DFT results

Calculations on the Sn-N pair (Sn_Ga–N_As) in gallium arsenide GaAs (charge 0, C3v symmetry, local vibrational mode: the highest of 2, 2-fold degenerate) with r2SCAN yield a proportion of the vibrational mode's kinetic energy localised on the nitrogen of the defect of 0.92, a squared amplitude of the normalized mass-weighted eigenvector on a Ga atom 2.03 Å from the defect N, largest of 3 such values of 0.02, a fraction of the mode's kinetic energy on a Ga atom 2.03 Å from the defect's N atom (2nd largest fraction among 3 such atoms) of 0.02 and a kinetic energy fraction of the mode localised on the 3rd largest contributor of the 3 Ga neighbours at 2.03 Å from the defect N of 0.02.
Calculations on polar orthorhombic (Pca21) HfO2 with Sc on 6.25% of the cation sites and compensating vacancies on 1.56% of the O sites (clamped to the polar phase's (001) plane at -2% biaxial strain, in its own lowest orientation, one quasi-random Hf30Sc2O63 cell) with r2SCAN (remark: not checked against measurements) yield a pseudocubic lattice parameter, shortest axis of 4.929 Å, an intermediate pseudocubic lattice constant of 5.135 Å and a max(a_pc, b_pc, c_pc) of 5.262 Å.
Calculations on [TaO(C₇H₄O₃)(OH)₂(H₂O)]⁻ dissolved in water (distorted octahedral, singlet, ligand bound by 1 carboxyl O and 1 phenolic O; ligand, in any protonation state: salicylate) with ωB97M-V/SMD//B3LYP-D4 with no outer waters yield a q_IAO(Ta) of 1.87 e, an intrinsic atomic orbital charge on the salicylate ligand of -1.23 e, an average IAO charge per hydroxide ligand of -0.47 e, a partial charge of the oxo oxygen in the intrinsic atomic orbital basis of -0.82 e, an IAO fragment charge of coordinated H2O of 0.12 e and a partial charge on the most positive H atom from intrinsic atomic orbital analysis of 0.429 e.
Calculations on WO₂Cl₂(ads) → WO₂Cl(ads) + Cl(ads) on WSi₂(112) (tetragonal, Si termination, W precoverage 18.5 nm⁻²) (supercell area of 1.24 nm²) with harmonic transition-state theory on r2SCAN+rVV10//rev-vdW-DF2 (remark: the same calculation in rev-vdW-DF2 missed its lab check on clean surfaces' barriers; the surface itself rearranges; the layer is metastable; may be too fast, as any rise to the separated fragments isn't counted) yield a log10 of the reactive sticking probability at 300 °C of 0.0.
With ωB97M-V//ωB97X-D3(BJ), we obtain for the gas-phase protolysis Sc(Me-amd)Cp2 + N2H4 → Sc(Me-amd)(NH2NH)Cp + CpH (Me-amd: N,N'-dimethylacetamidinate) a quantum tunnelling correction factor at 100 °C from the Eckart model for the highest transition state of 2, a quantum tunnelling correction factor at 200 °C from the Eckart model for the highest transition state of 1.5, a quantum tunnelling correction factor at 300 °C from the Eckart model for the highest transition state of 1.3 and a quantum tunnelling correction factor at 400 °C from the Eckart model for the highest transition state of 1.2.
With rev-vdW-DF2, we obtain for the reaction HCOOH* → HCOO* + H* on Ru(10-15) precovered with 1.8 PhEt per nm² (1.69 nm² cell, PhEt: ethylbenzene) (remark: this method missed its lab check on clean surfaces' barriers; the clean surface's cell may differ in width) a change in apparent activation energy relative to the clean surface, both measured from the gas phase of 0.08 eV.
With RPBE at r2SCAN's lattice, we obtain for the H-vacancy pair (Hᵢ–V_Al) in rhombohedral LaAlO₃ (No. 167) (defect charge -2, C1 point symmetry) (remark: the structure changed as it relaxed) a H–O bond length at the defect of 0.985 Å and a H···O distance from the defect H atom to the nearest acceptor it points toward of 2.102 Å.
With RPBE//rev-vdW-DF2, we obtain for the formation of Al(CH₃)₂* and Cl* from Al(CH₃)₂Cl* on the Al/Ni-terminated NiAl(110) slab with PF₃ preadsorbed at a surface density of 3.2 nm⁻² (supercell area of 0.94 nm²) (remark: it may split as it lands; no saddle was found on the path; the reactant is unbound in this method, so this means little) an energy barrier of the proposed pathway from the adsorbed reactant of 0.22 eV.